1. Sc2ZrO5 in Cc: r2SCAN density ρ 4.36 g cm⁻³, energy relative to the most stable decomposition products 59 meV/atom, E$_{coh}$ 7.25 eV/atom
2. PtN$_2$O$_7$ in #2: r2SCAN+rVV10 density ρ 4.50 g cm⁻³, energy relative to the most stable decomposition products 27 meV/atom, E$_{coh}$ 3.89 eV/atom
3. SnAuAc in #216: r2SCAN density ρ 9.78 g cm⁻³, energy relative to the most stable decomposition products 59 meV/atom, E$_{coh}$ 4.28 eV/atom, total density of states (TDOS) at E$_F$ 0.02 per eV per atom
4. Cu$_2$Tl$_2$SiTe$_4$ in #72: r2SCAN+rVV10 density ρ 7.24 g cm⁻³, energy relative to the most stable decomposition products 43 meV/atom, E$_{coh}$ 3.24 eV/atom, total density of states (TDOS) at E$_F$ 0.08 per eV per atom